{"formula": "Pb2TiSnO6", "sg": "Pmm2", "case": "+1.5% biaxial strain in the (010) plane, other dimensions held", "xc": "vdW-DF-cx", "average electron effective mass [m_0]": 0.60}
{"formula": "TaSi3C4", "sg": "P3m1, no. 156", "xc": "r²SCAN", "remark": "doubtful: it includes the strain energy of another functional's geometry", "ΔEf [eV atom⁻¹]": -0.13}
{"formula": "Sn4S2SeTe", "case": "freestanding sheet", "xc": "GGA-PBEsol", "remark": "doubtful", "average electron effective mass [m_0]": 0.13}
{"formula": "MnFePt6", "sg": "P4/mmm, no. 123", "case": "+1.6% biaxial strain in the (100) plane, other dimensions held", "xc": "GGA-PBEsol", "mean nearest-neighbour distance [angstrom]": 2.742, "shortest bond length from Pt to its first coordination sphere [angstrom]": 2.737, "first-shell Pt bond distance (max.) [angstrom]": 2.797}
{"formula": "CuPt", "sg": "P4/mmm, no. 123", "case": "+1.5% shear strain between [100] and [001]", "xc": "SevenNet-l3i5 (machine-learned potential)", "strain-induced change in total energy [meV per atom]": 1.007, "shearing stress (τ) [GPa]": 1.558}
{"formula": "TaMo3CN", "sg": "Cm, no. 8", "case": "+0.75% biaxial strain in the (001) plane", "xc": "LDA", "D(E) averaged from about 0.2 eV below to about 0.2 eV above EF [states/eV per atom]": 0.582}
{"formula": "Mg3Zn3S5Se", "sg": "P3m1", "xc": "PET-OMat-S (machine-learned potential)", "elastic stiffness coefficient c44 [GPa]": 18.84, "νH": 0.324, "speed of sound (longitudinal, polycrystalline) [km s⁻¹]": 5.327, "polycrystalline shear wave velocity [km s⁻¹]": 2.719, "elastic Debye temperature θD [K]": 322.6}
{"formula": "SbTe4", "sg": "P4/mcc, no. 124", "xc": "LDA", "remark": "doubtful", "D(E) averaged from about 0.2 eV below to about 0.2 eV above EF [states/eV per atom]": 0.364}